Simulation summary

[r2SCAN+rVV10] Na3VS4 (I-43m): minimum optical phonon frequency at q = 0 = 81 cm^-1, highest zone-centre phonon wavenumber with the longitudinal-optical (LO) correction = 495 cm^-1, average polar-mode frequency ⟨ω⟩ = 97 cm^-1
[r2SCAN+rVV10] InGaS2 (Pmn21): minimum optical phonon frequency at q = 0 = 51 cm^-1, highest zone-centre phonon wavenumber with the longitudinal-optical (LO) correction = 378 cm^-1
[r2SCAN+rVV10] TlBiSe2 (R-3m): minimum optical phonon frequency at q = 0 = 44 cm^-1, highest zone-centre phonon wavenumber with the longitudinal-optical (LO) correction = 160 cm^-1
[r2SCAN+rVV10] Li2CdBr4 (Pmn21): minimum optical phonon frequency at q = 0 = 32 cm^-1, highest zone-centre phonon wavenumber with the longitudinal-optical (LO) correction = 374 cm^-1, average polar-mode frequency ⟨ω⟩ = 119 cm^-1
[r2SCAN+rVV10] double perovskite Ba2YTaO6 (Fm-3m): minimum optical phonon frequency at q = 0 = -78 cm^-1, highest zone-centre phonon wavenumber with the longitudinal-optical (LO) correction = 835 cm^-1
[r2SCAN+rVV10] RbBaBr3 (R3c): minimum optical phonon frequency at q = 0 = 37 cm^-1, highest zone-centre phonon wavenumber with the longitudinal-optical (LO) correction = 162 cm^-1, average polar-mode frequency ⟨ω⟩ = 79 cm^-1
[r2SCAN] Ca3BN4 (P4/mmm): minimum optical phonon frequency at q = 0 = 67 cm^-1, frequency of the highest optical mode at q = 0 neglecting LO–TO splitting = 1750 cm^-1
[r2SCAN+rVV10] Cs3SbO4 (Pnma): minimum optical phonon frequency at q = 0 = 22 cm^-1, highest zone-centre phonon wavenumber with the longitudinal-optical (LO) correction = 746 cm^-1
[r2SCAN+rVV10] ZnCN2 (I-42d): minimum optical phonon frequency at q = 0 = 55 cm^-1, highest zone-centre phonon wavenumber with the longitudinal-optical (LO) correction = 2238 cm^-1, average polar-mode frequency ⟨ω⟩ = 224 cm^-1
[r2SCAN+D4] Sc2O3 (R-3c): minimum optical phonon frequency at q = 0 = 212 cm^-1, highest zone-centre phonon wavenumber with the longitudinal-optical (LO) correction = 735 cm^-1, minimum principal static dielectric constant εs,min = 17.85
[r2SCAN+rVV10] Cs2NaGaSb2 (Ibam): minimum optical phonon frequency at q = 0 = 46 cm^-1, highest zone-centre phonon wavenumber with the longitudinal-optical (LO) correction = 191 cm^-1
[r2SCAN+rVV10] BaPdS2 (Cmcm): minimum optical phonon frequency at q = 0 = 56 cm^-1, highest zone-centre phonon wavenumber with the longitudinal-optical (LO) correction = 341 cm^-1, average polar-mode frequency ⟨ω⟩ = 65 cm^-1
[PBEsol] LiNiIrH7 (R3m): minimum optical phonon frequency at q = 0 = -135 cm^-1, frequency of the highest optical mode at q = 0 neglecting LO–TO splitting = 2176 cm^-1
[r2SCAN+rVV10] LiSrAs (Pnma): minimum optical phonon frequency at q = 0 = 76 cm^-1, highest zone-centre phonon wavenumber with the longitudinal-optical (LO) correction = 373 cm^-1
[r2SCAN+D4] BiSeCl (C2/m): minimum optical phonon frequency at q = 0 = 32 cm^-1, highest zone-centre phonon wavenumber with the longitudinal-optical (LO) correction = 204 cm^-1
[r2SCAN+rVV10] rhombohedral CsPbF3: minimum optical phonon frequency at q = 0 = 64 cm^-1, highest zone-centre phonon wavenumber with the longitudinal-optical (LO) correction = 417 cm^-1, average polar-mode frequency ⟨ω⟩ = 127 cm^-1
[r2SCAN+rVV10] kesterite Na2ZnSnS4: minimum optical phonon frequency at q = 0 = 89 cm^-1, highest zone-centre phonon wavenumber with the longitudinal-optical (LO) correction = 388 cm^-1, average polar-mode frequency ⟨ω⟩ = 176 cm^-1
[r2SCAN+rVV10] Na2SnF6 (Fddd): minimum optical phonon frequency at q = 0 = 46 cm^-1, highest zone-centre phonon wavenumber with the longitudinal-optical (LO) correction = 611 cm^-1
[r2SCAN+rVV10] Mg9Se8Br2 (R-3m): minimum optical phonon frequency at q = 0 = 22 cm^-1, highest zone-centre phonon wavenumber with the longitudinal-optical (LO) correction = 337 cm^-1, minimum principal static dielectric constant εs,min = 9.91
[r2SCAN+rVV10] K3NaAu2As2 (P21/m): minimum optical phonon frequency at q = 0 = 32 cm^-1, highest zone-centre phonon wavenumber with the longitudinal-optical (LO) correction = 234 cm^-1
[r2SCAN+rVV10] RbKLuF5 (C2/m): minimum optical phonon frequency at q = 0 = 56 cm^-1, highest zone-centre phonon wavenumber with the longitudinal-optical (LO) correction = 473 cm^-1
[r2SCAN+rVV10] CaPb2P2 (P63/mmc): minimum optical phonon frequency at q = 0 = -12 cm^-1, highest zone-centre phonon wavenumber with the longitudinal-optical (LO) correction = 315 cm^-1
[r2SCAN+D4] Bi(TeO3)F (P21/c): minimum optical phonon frequency at q = 0 = 37 cm^-1, highest zone-centre phonon wavenumber with the longitudinal-optical (LO) correction = 767 cm^-1, minimum principal static dielectric constant εs,min = 18.97
[r2SCAN+rVV10] NaBaBO3 (C2/m): minimum optical phonon frequency at q = 0 = 83 cm^-1, highest zone-centre phonon wavenumber with the longitudinal-optical (LO) correction = 1316 cm^-1